DFT results

* artroeite (H2PbAlO2F3), neutral F monovacancy (next to 1 Al), pure-element reservoirs, 36-atom supercell: r²SCAN defect formation energy 6.20 eV
* MgZr3Ni8 (space group Cm), neutral Zr monovacancy (next to 3 Mg, 12 Ni and 1 Zr), pure-element reservoirs, 36-atom supercell: TM (remark: doubtful: it includes the strain energy of another functional's geometry) defect formation energy 2.52 eV
* C15 ScIr2 (space group Fd-3m), neutral Sc vacancy, 24-atom cell, Ir-rich: SevenNet-0 (machine-learned potential) defect formation energy 1.80 eV
* La2Ir3AgGa4 (space group P-4m2), neutral La-on-Ga antisite defect (site 2 of 3), pure-element reservoirs, 30-atom supercell: GGA-PBEsol defect formation energy 0.79 eV
* Cd3SnS4 (space group P4/mmm), neutral Sn-on-Cd antisite defect (site 2 of 2), pure-element reservoirs, 32-atom supercell: r²SCAN+rVV10 (remark: doubtful: it includes the strain energy of another functional's geometry) defect formation energy 0.66 eV
* ZrAuGa2 (space group P4/mmm), neutral Zr-on-Au antisite defect, pure-element reservoirs, 32-atom supercell: r²SCAN defect formation energy 0.39 eV
* ordered Cd0.2Zn0.8Se0.2Te0.8 (space group Cm), neutral Zn monovacancy (site 1 of 4), pure-element reservoirs, 30-atom supercell: DFT-LDA (remark: doubtful: it includes the strain energy of another functional's geometry) defect formation energy 2.50 eV
* Al2SSe2 (space group I41md), neutral S vacancy, 30-atom cell, from the pure elements: r²SCAN defect formation energy 3.69 eV